First-principles data

With Stillinger-Weber (force field), we obtain for a 2D sheet of MoW₃S₈ (remark: doubtful: the cell and its end members may not have kept one structure) a mixing energy relative to isostructural MoS₂ and WS₂ sheets of 0.052 meV per atom.

With DFT (PBE), we obtain for a 2D sheet of MoWS₄ (remark: doubtful: it includes the strain energy of another functional's geometry) a mixing energy relative to isostructural MoS₂ and WS₂ sheets of -3.008 meV per atom.